Computed values

orthorhombic LaSc₃As₄ (space group Cmmm) by MACE-MPA-0 (machine-learned potential) -> atomic volume 22.9 Å3/atom